Calculated properties

HSE06 run on KGaAs2O7 [P-1] finished: calculated energy band gap = 5.06 eV
HSE06 run on Ag24(AsO4)7(PO4) [R3] finished: energy above the lowest-energy combination of other phases = 4 meV per atom
HSE06 run on Sr5V3O13 [P-6] finished: calculated energy band gap = 3.74 eV
r2SCAN run on NaLaYAl7C7 [P3m1] finished: cell volume per atom = 13.2 A^3/atom
r2SCAN run on Ce2ZrO6 [C2/c] finished: crystal density = 6.70 g cm⁻³, energy above the lowest-energy combination of other phases = 35 meV per atom, E_coh = 7.10 eV atom⁻¹
the study of a defect (r2SCAN, against HSE06's band edges, with one trapped carrier's self-interaction removed) run on LiMg3AlTe5 [C222], Na atom occupying a Mg lattice site finished: mid-gap defect formation energy in the most favourable chemical-potential limit = 0.37 eV
r2SCAN run on MgTa2C [P-3m1] finished: rigidity modulus = 91 GPa, Young's modulus = 225 GPa
RPA, on RPBE's structures run on TaMoS3 [P21/m], (100) surface, sites: 1 finished: RPA adsorption energy of H = -1.05 eV